DFT results

monoclinic hafnia, H_i–Ta_Hf complex, charge +1, spin 1/2, about C1 symmetry, nucleus: Hf with 7 O at 2.04 to 2.24 Å, 3.53 Å from the atom with the most spin / hybrid DFT (HSE06) (remark: this charge is never the stable one) / integrated spin magnetization in the atom's Voronoi volume 0.005 electrons / d contribution to the site's PAW-sphere spin magnetisation 0.004 electrons
bare Mo(110), surface Mo atom (bonded to H and 10 Mo; level with the adsorbate-free surface's top heavy atom) beside reacted W(NtBu)2(NMe2)2 (split into C10H24N3W (on Mo) and C2H6N (on Mo)), coverage 0.65 per nm² / r2SCAN+rVV10 (remark: other products may be lower) / bond distance R(Mo–H) 2.14 Å / length of the shortest molybdenum–molybdenum bond 2.66 Å / max. Mo-Mo bond distance 3.16 Å
gas-phase ZrH3Cl···AlH3 adduct formed prior to ligand exchange to ZrH4 and AlH2Cl, S = 0 / ωB97X-D3(BJ) / ΔS(298 K, 1 bar) relative to separated reactants -147.7 J/(mol K) / internuclear distance R(Zr–Al) of the additional bond between the two reactant fragments 2.62 Å / Zr-Al MBO (additional reactant–reactant bond) 0.58 / internuclear distance R(Zr–H) of the additional bond between the two reactant fragments 2.09 Å / Zr-H MBO (additional reactant–reactant bond) 0.34 / internuclear distance R(H–Al) of the additional bond between the two reactant fragments 1.67 Å
amorphous InGaZnO_x (In/Ga/Zn molar ratio 1/4/1), O atom (bonded to 2 Ga and 1 Zn; 3.20 Å from the defect) at an O vacancy holding one H (charge -1; as H on metal; the missing O was bonded to 1 In, 1 Ga and 1 Zn; nearest metals Ga at 1.7 Å, In at 2.0 Å, Zn at 2.2 Å, Ga at 3.2 Å and Ga at 3.7 Å) / DFT (r2SCAN) (remark: such values missed their lab check; a learned potential made the glass; metals trap two of the electrons, and in HSE06 such forms are almost never as stable as charge +1) / C_Q(¹⁷O) 5.84 MHz / η_Q 0.31
ligand-exchange reaction (cod)Ru(CH2CHCH2)2 + Si2H6 → (cod)RuH(CH2CHCH2) + CH2CHCH2SiH2SiH3 in the gas phase, cod: 1,5-cyclooctadiene / ωB97X-D3(BJ) / activation entropy ΔS‡ at 298 K and 1 bar for the singlet pathway from isolated reactants -158.4 J/(mol K) / ZPE(TS) − ΣZPE(isolated reactants) for the singlet path 4.7 kJ mol⁻¹
diamond(111), with one H on each top C atom, after replacing 1.1 H per nm² by Cl, removal of one surface atom as CCl(g), A = 0.88 nm² per surface cell / HSE06//r2SCAN+rVV10 (remark: not checked against measurements; an upper bound) / energy required for removal at the least strongly held site found, any ligands being taken from the surface 10.11 eV
amorphous Ga-Zn oxide (Ga:Zn = 5:1), Ga atom (bonded to 4 O; 3.10 Å from the defect) at interstitial H (charge +1; as a hydroxyl; nearest metals Ga at 2.3 Å, Ga at 2.8 Å, Ga at 2.9 Å, Zn at 2.9 Å and Ga at 3.1 Å) / LAK on r2SCAN geometries (remark: such values missed their lab check; a learned potential made the glass; the sign means little, as η is near 1) / nuclear quadrupole coupling constant C_Q of ⁷¹Ga 15.9 MHz
clean Ta(110), ordered monolayer of the carboxylic acid C12H25NO2 (R-COOH → RCOO* + ½ H2, R = 11-aminoundecyl), surface density 4.35 molecules per nm², 1 in each cell / optB88-vdW on rev-vdW-DF2 geometries (remark: not checked against measurements; a carboxylate has bent over, and binds through its carbon too) / grafting energy per molecule from the vapour onto the ungrafted surface (favourable when negative) -4.65 eV
reaction HCOOH* → HCO* + OH* on Ru(0001) precovered with 1.3 cod per nm², 1.59 nm² cell, cod: 1,5-cyclooctadiene / rev-vdW-DF2 (remark: not checked against measurements) / surface reaction energy ΔE, each adsorbate in its own cell -0.51 eV
gas-phase dissociation Co(vtms)(CO)2(NO)⁻ → Co(vtms)(CO)(NO)⁻ + CO, vtms: vinyltrimethylsilane / ωB97M-V//ωB97X-D3(BJ) (remark: not checked against measurements; the double hybrid and the other functionals disagree; spin-contaminated) / dissociation energy at 0 K 0.87 eV
structurally distorted (100)-oriented cubic TaN with a bare surface, surface Ta atom (bonded to 5 N and H, and to C of the adsorbate; 0.7 Å below the adsorbate-free surface's top heavy atom; one of 2 alike) beside intact adsorbed GaMe3, coverage = 0.65/nm2 / r2SCAN on r2SCAN+rVV10 geometries (remark: the thin slab distorts; the surface is metastable, as it has a lower form) / Ta Bader charge (ground state) 1.84 e / Bader atomic charge q(Ta) in the core-hole final state, hole charge counted 1.34 e
monoclinic ZrO2 (space group P21/c), C on O's site next to Ti on Zr's site, charge -1, spin 1/2, on the O site with 4 Zr at a mean 2.21 Å, about C1 symmetry, nucleus: O with 1 Ti at 2.02 Å and 2 Zr at 2.06 to 2.13 Å, 2.74 Å from the atom with the most spin / r2SCAN on HSE06 geometries (remark: this charge is never the stable one) / e²qQ/h for ¹⁷O -1.17 MHz / integrated spin magnetization in the atom's Voronoi volume 0.015 electrons
solid Pb(C6H12NS2)2 (C6H12NS2 has SMILES CCN(C(=S)[S-])C(C)C), molecular crystal, space group C2/c, 2 formula units per primitive cell / r2SCAN+rVV10//rev-vdW-DF2 (remark: the same calculation in rev-vdW-DF2 missed its lab check on differences between like compounds; melting and decomposition are ignored; a very soft mode may overstate the entropy and pressure) / log10 of the vapor pressure in Pa at 25 °C -11.5 / log10 of the vapor pressure in Pa at 225 °C 0.5 / log10 of the vapor pressure in Pa at 275 °C 2.1 / log10 of the vapor pressure in Pa at 325 °C 3.4 / T_sub(P_vap = 1 Torr) 549 K
GdScO3 perovskite, (110)-oriented film under -2% biaxial strain, Pnma phase / r2SCAN+rVV10 (remark: not checked against measurements) / mean gadolinium–ligand distance 2.364 Å / smallest nearest-neighbor distance around Gd 2.240 Å / effective CN of Gd atoms 6.2 / max. Gd displacement from ideal site 0.37 Å / mean scandium–ligand distance 2.088 Å / smallest nearest-neighbor distance around Sc 2.074 Å
hexagonal boron nitride, Al_B–Al_B complex, at the measured lattice, charge +1, spin 1/2, about C2 symmetry, nucleus: B with 3 N at 1.43 to 1.45 Å, 3.7 Å from the atom with the most spin, mean of 2 alike / r2SCAN on HSE06 geometries (remark: in a test radical the isotropic part was over 25% off the all-electron value) / a_iso(¹¹B) 0.43 MHz / ¹¹B anisotropic hyperfine constant b (A∥ = a + 2b) 0.69 MHz
amorphous InZnO_x (In/Zn = 1/5), O atom (bonded to 1 In and 3 Zn at 1.85 to 2.13 Å), quenched, defect-free, sample ID 3 / r2SCAN with semicore states (remark: such values missed their lab check; a learned potential made the glass; the sign means little, as η is near 1) / C_Q(¹⁷O) -1.84 MHz